First-principles data

crystal	symmetry	theory	volume [Å³/atom]
AgMo3	Pm-3m	r2SCAN+rVV10	15.6
Ho9V4Ge	#194	PBE	25.1
ordered NbAs0.5P0.5	#1	PBEsol	16.3
Pb2ZrSiO6	#38	PBE	13.9